Calculated properties

| formula | space group | case | method | energy relative to the I-4m2 structure [meV/atom] |
|---|---|---|---|---|
| tetragonal AlNbO4 | I-4m2 | Imm2 starting structure | SCAN+rVV10 | 0.01 |